Au4 In3 Sn1 in Pmm2, no. 25, (101) face / r2SCAN+rVV10 / surface formation energy: 0.87 J/m2
B3 Ni5 in I4/mcm, no. 140, (213) face, spin polarization neglected / r2SCAN / surface formation energy: 2.24 J/m2
Sn2 Te3 in Pnma, no. 62, (102) face / r2SCAN+rVV10 / surface formation energy: 0.26 J/m2
In1 Sc1 Zr2 in I4/mmm, no. 139, (100) face / r2SCAN / surface formation energy: 1.50 J/m2
Mn5Co6As in Cmmm, (001) surface / r2SCAN / surface formation energy: 2.03 J/m2
Ag4Sn3Se8 in R-3m, (10-11) surface / r2SCAN+rVV10 / surface formation energy: 0.44 J/m2
Bi3 S6 Sc1 in P2_1/m, no. 11, (001) face / r2SCAN+rVV10 / surface formation energy: 0.49 J/m2
CaLaGa3S7 in P21, (011) surface / r2SCAN+rVV10 / surface formation energy: 0.68 J/m2
MgZrO3 in R-3, (10-14) surface / r2SCAN / surface formation energy: 1.12 J/m2
zircon-type LuPO4 in I4_1/amd, no. 141, (310) face / r2SCAN / surface formation energy: 1.00 J/m2
B1 Ca2 F1 N2 in Pnma, no. 62, (210) face / r2SCAN / surface formation energy: 0.67 J/m2
Al1 Ca1 O4 Y1 in I4mm, no. 107, (110) face / r2SCAN / surface formation energy: 1.48 J/m2
YbIn3 in Pm-3m, (111) surface / r2SCAN / surface formation energy: 0.78 J/m2
N2 O1 in Pnma, no. 62, (111) face / r2SCAN+rVV10 / surface formation energy: 0.09 J/m2
NiGa5 in I4/mcm, (211) surface, no spin / PBEsol / surface formation energy: 0.92 J/m2
ordered Sn0.125Ge0.875Te in R3m, no. 160, (0001) face / r2SCAN+rVV10 / surface formation energy: 0.39 J/m2
CaBi4O9 in Cmc21, (510) surface / r2SCAN / surface formation energy: 0.92 J/m2
defect chalcopyrite ZnGa2Se4, (101) face / r2SCAN+rVV10 / surface formation energy: 0.62 J/m2
K1 Sb1 Zn1 in P6_3/mmc, no. 194, (0001) face / r2SCAN (remark: may be polar) / surface formation energy: 0.68 J/m2
spinel Lu2MgSe4, (100) face, alternative termination / r2SCAN+rVV10 (remark: may be polar) / surface formation energy: 0.88 J/m2
C2 Ti1 V2 in Immm, no. 71, (001) face / r2SCAN / surface formation energy: 3.04 J/m2
CaSi7N10 in Pc, (100) surface / r2SCAN+rVV10 / surface formation energy: 1.75 J/m2
Ga1 Nb5 Sb2 in I4/mcm, no. 140, (211) face / r2SCAN / surface formation energy: 1.78 J/m2
ScRh6P4 in P-6, (10-11) surface / r2SCAN / surface formation energy: 1.56 J/m2